Calculated properties

trigonal F6KNaRu (P-31c, #163), 99Ru Mössbauer resonance
functional: DFT-r2SCAN
δIS (Ru, rel. to Ru metal): -0.33 mm/s
Ru quadrupole coupling constant: 1.98 mm/s
electric field gradient (EFG) Vzz at ruthenium nuclei: 25.6 ×10²¹ V/m²
ruthenium electric field gradient (EFG) asymmetry parameter: 0.06

Zr2RuGe2 (C2/m), 99Ru Mössbauer spectrum
functional: DFT-r2SCAN
δIS (Ru, rel. to Ru metal): -0.36 mm/s
Ru quadrupole coupling constant: 0.40 mm/s
electric field gradient (EFG) Vzz at ruthenium nuclei: 5.19 ×10²¹ V/m²
ruthenium electric field gradient (EFG) asymmetry parameter: 0.14

triclinic C12H20Cl2ORuS (P-1, #2), 99Ru Mössbauer resonance
functional: r2SCAN+rVV10
δIS (Ru, rel. to Ru metal): -0.60 mm/s
Ru quadrupole coupling constant: 0.66 mm/s
electric field gradient (EFG) Vzz at ruthenium nuclei: 8.46 ×10²¹ V/m²
ruthenium electric field gradient (EFG) asymmetry parameter: 0.13

rhombohedral AgO6RuSr2 (R3, #146), 99Ru Mössbauer resonance
functional: DFT-r2SCAN
δIS (Ru, rel. to Ru metal): 0.24 mm/s
Ru quadrupole coupling constant: -0.09 mm/s
electric field gradient (EFG) Vzz at ruthenium nuclei: -1.18 ×10²¹ V/m²
ruthenium electric field gradient (EFG) asymmetry parameter: 0.00

triclinic BaLaO6RuZn (P1, #1), 99Ru Mössbauer resonance
functional: DFT-r2SCAN
δIS (Ru, rel. to Ru metal): 0.02 mm/s
Ru quadrupole coupling constant: -0.04 mm/s
electric field gradient (EFG) Vzz at ruthenium nuclei: -0.47 ×10²¹ V/m²
ruthenium electric field gradient (EFG) asymmetry parameter: 0.78

monoclinic ruthenium monosilicide (RuSi) (P21/c, #14), 99Ru Mössbauer resonance
functional: DFT-r2SCAN
δIS (Ru, rel. to Ru metal): -0.38 mm/s
Ru quadrupole coupling constant: 0.54 mm/s
electric field gradient (EFG) Vzz at ruthenium nuclei: 7.03 ×10²¹ V/m²
ruthenium electric field gradient (EFG) asymmetry parameter: 0.43

cubic AlRhRuV (F-43m, #216), 99Ru Mössbauer resonance
functional: DFT-r2SCAN
δIS (Ru, rel. to Ru metal): -0.24 mm/s
Ru quadrupole coupling constant: 0.00 mm/s

cubic InPtRuSc (F-43m, #216), 99Ru Mössbauer resonance
functional: DFT-r2SCAN
δIS (Ru, rel. to Ru metal): -0.66 mm/s
Ru quadrupole coupling constant: 0.00 mm/s

V6Fe5Ru (Immm), 99Ru Mössbauer spectrum
functional: DFT-r2SCAN
δIS (Ru, rel. to Ru metal): 0.34 mm/s
Ru quadrupole coupling constant: 0.04 mm/s
electric field gradient (EFG) Vzz at ruthenium nuclei: 0.53 ×10²¹ V/m²
ruthenium electric field gradient (EFG) asymmetry parameter: 0.19

tetragonal Fe3RuZr4 (P4/mmm, #123), 99Ru Mössbauer resonance
functional: DFT-r2SCAN
δIS (Ru, rel. to Ru metal): -0.01 mm/s
Ru quadrupole coupling constant: 0.02 mm/s

monoclinic Cs2O4RbRu (C2, #5), 99Ru Mössbauer resonance
functional: DFT-r2SCAN
δIS (Ru, rel. to Ru metal): 0.26 mm/s
Ru quadrupole coupling constant: 0.09 mm/s
electric field gradient (EFG) Vzz at ruthenium nuclei: 1.11 ×10²¹ V/m²
ruthenium electric field gradient (EFG) asymmetry parameter: 0.07

Zr2RuRh (P4/mmm), 99Ru Mössbauer spectrum
functional: DFT-r2SCAN
δIS (Ru, rel. to Ru metal): -0.01 mm/s
Ru quadrupole coupling constant: -0.16 mm/s
electric field gradient (EFG) Vzz at ruthenium nuclei: -2.01 ×10²¹ V/m²
ruthenium electric field gradient (EFG) asymmetry parameter: 0.00